DFT results

DFT-PBE run on In2AlAs2Sb [#44], (010) surface, 8.6 Å thick finished: ionization energy = 4.6 eV
DFT (LDA) run on YZnAsO [P4/nmm], (100) surface, 5.9 Å film finished: ionization energy = 3.7 eV
r2SCAN+D3(BJ)-ATM run on NbMoReS6 (niobium molybdenum rhenium sulfide) [#8], atomically thin sheet, 1 layer thick finished: ionization energy = 5.8 eV
DFT-r2SCAN run on lutetium sesquiselenide (Lu2Se3) [#71], (010) surface, 5.5 Å thick finished: ionization energy = 6.0 eV
DFT-PBEsol run on NaSbSeTe [#160], (11-20) surface, 8.4 Å thick finished: ionization energy = 4.5 eV
r2SCAN+D3(BJ) run on Ti4N4Cl3Br [#42], atomically thin sheet, 2-layer slab (remark: doubtful) finished: ionization energy = 6.8 eV
DFT-r2SCAN run on B4 magnesium selenide, (11-20) surface, 8.4 Å thick finished: ionization energy = 6.7 eV
DFT (LDA) run on In4AlP5 [R3m], (11-20) surface, 6.1 Å film finished: ionization energy = 5.5 eV
DFT-PBE run on titanium orthosilicate (TiSiO4) [#65], (010) surface, 12.7 Å thick finished: ionization energy = 7.6 eV
DFT-PBE run on gamma-CuBr [F-43m], (110) surface, 8.1 Å film (remark: doubtful: this method may have relaxed the cell to another structure than the given one) finished: ionization energy = 5.1 eV
optB88-vdW run on strontium difluoride (SrF2), (110) surface slab, around 8 angstroms thick, outermost strontium swapped out for barium finished: ionization energy = 6.1 eV
DFT-PBEsol run on Ge2SiC [#156], (11-20) surface, 7.2 Å thick finished: ionization energy = 4.7 eV
LDA+U run on poitevinite (H2CuSO5), atomically thin sheet, 1 layer thick finished: ionization energy = 7.6 eV
DFT-PBE run on monoclinic zirconium(IV) oxide, (001) surface, 8.0 Å thick finished: ionization energy = 7.1 eV
HSE06@PBE run on HfO2 [P42/nmc], (101) surface, 11.9 Å film finished: ionization energy = 8.0 eV
HSE06@PBE run on SnSeS, (110) surface slab, approximately 8 Å thick, {100} in cubic notation, with oxygen replacing the outermost sulfur finished: ionization energy = 6.4 eV